Simulation summary

With rSCAN, we obtain for tetragonal CSi9 (space group I-4) (+1.5% shear deformation between [100] and [001]) a theoretical band gap of 0.91 eV.

Calculations on TiVO4 (space group P21/m) (-4.5% biaxial strain in the (100) plane) with PBE+U (remark: doubtful: the cell's symmetry or starting geometry may have kept it from a lower structure) yield a hole eff. mass (directional harmonic avg.) of 3.314 m0.

Calculations on Cu2Co3Pt (space group Cmmm) with SevenNet-0 (machine-learned potential) (remark: without LO-TO splitting) yield a top zone-centre optical mode of 227 1/cm.

With DFT (PBE), we obtain for cubic Ge3C5 (space group P-43m) a volume per atom of 10.5 Å^3/atom.

Calculations on orthorhombic TiNbSi4 (space group F222) with DFT-LDA yield a volume per atom of 13.9 Å^3/atom.

With DFT (PBE), we obtain for rhombohedral SbCoO3 (space group R3) (remark: doubtful) a cell parameter along the c axis of 14.50 angstrom.

With DFT (PBE), we obtain for monoclinic sodium hydrogen selenate (space group P21/c) (-1.2% strain applied along the [001] axis) a total energy per atom referenced to zero strain of 0.208 meV/atom and a uniaxial normal stress (compression negative) of -0.330 GPa.

Calculations on trigonal GeHfCSn (space group P3m1) with DFT (PBEsol) yield a density of states within about 0.2 eV of the Fermi energy of 0.488 states/eV per atom and an average Fermi velocity of 3.707 10⁵ m/s.

With DFT-LDA, we obtain for rhombohedral Sc2InGaO6 (space group R3) (remark: doubtful: it includes the strain energy of another functional's geometry) an E_form of -2.93 eV per atom.

Calculations on tetragonal ordered AlP0.5As0.5 (space group P-4m2) with DFT-LDA yield an elastic tensor component C33 of 122.7 GPa, an elastic tensor component C44 of 59.35 GPa, a νH of 0.262, a Vickers hardness (empirical model) of 6.949 GPa, a longitudinal sound velocity vl (polycrystalline) of 6.740 km/s and a transverse elastic wave velocity in the polycrystal of 3.828 km/s.

Calculations on tetragonal YSc2GaN4 (space group P4mm) with MACE-MPA-0 (machine-learned potential) yield an E_form of -1.31 eV per atom.

Calculations on trigonal In2AlBi3 (space group P3m1) (with the lattice vectors of In2AlSb3) with DFT (PBEsol) yield a bulk modulus B of 57 GPa.